r2SCAN+rVV10 run on monoclinic AsS₂ (P2₁), Pd substituting for S (site 8 of 8), site fraction 1/16 finished: unit cell dimension a = 7.246 angstrom, b-axis length = 9.849 angstrom, unit-cell parameter c = 7.800 angstrom, d_avg (doped site to nearest atom) = 2.317 angstrom, lattice volume change on a per-atom basis = -1.623 %
DFT (r2SCAN) run on orthorhombic gersdorffite (AsNiS), (100)-oriented surface, slab thickness = 8.4 Å finished: electronic density of states near the Fermi level (within about 0.2 eV) = 0.450 states/eV per atom
hybrid DFT (HSE06) run on monoclinic As₃BrO₆Pb₂ (P2₁/m), Cl substituting for Br, site fraction 1/4 finished: unit cell dimension a = 8.459 angstrom, b-axis length = 5.377 angstrom, unit-cell parameter c = 10.88 angstrom, average nearest-neighbor distance at the 21-coordinate dopant site = 3.778 angstrom, lattice volume change on a per-atom basis = -0.182 %
MS0 run on tetragonal GaMnNi₂ (I4/mmm), (100)-oriented surface, slab thickness = 7.5 Å finished: total magnetic moment per atom = 1.23 μB per atom
r2SCAN+rVV10 run on trigonal Hf₄S₂Se₈Zr (P3m1) finished: calculated maximum gap around the Fermi energy = 0.608 eV, calculated energy gap between occupied and unoccupied states = 0.608 eV
r2SCAN+SOC run on CaTl3 (Pm-3m) (remark: doubtful: it includes the strain energy of another functional's geometry) finished: enthalpy of formation = -0.32 eV/atom
r2SCAN+D3(BJ) run on W3SeS4Te (Cm) finished: hole conductivity effective mass (directional harmonic mean) = 0.808 m_e, energy relative to the composition-weighted average of W₃Se₅Te and W₃S₅Te in their Cm forms = -5.288 meV/atom
hybrid DFT (HSE06) run on orthorhombic CoMn (Pmma), (100)-oriented surface, slab thickness = 7.8 Å finished: electronic density of states near the Fermi level (within about 0.2 eV) = 0.761 states/eV per atom
DFT (r2SCAN) run on monoclinic BRh₂Zn (P2₁/m), neutral vacant Zn site, supercell of 32 atoms finished: electronic density of states near the Fermi level (within about 0.4 eV) = 0.408 states/eV per atom
DFT (PBEsol) run on YbFe2Ge2 (I4/mmm) (remark: doubtful) finished: electronic density of states near the Fermi level (within about 0.2 eV) = 1.631 states/eV per atom, spin polarization ratio near the Fermi energy = -40.53 %
MS1 run on Al4ZrTi2O12 (R-3) (remark: doubtful: it includes the strain energy of another functional's geometry) finished: energy relative to the composition-weighted average of Al₄Ti₃O₁₂ and Al₄Zr₃O₁₂ in their R-3 forms = -29.00 meV/atom
DFT (r2SCAN) run on Sr9In3O2 (P-3) finished: electronic density of states near the Fermi level (within about 0.4 eV) = 0.778 states/eV per atom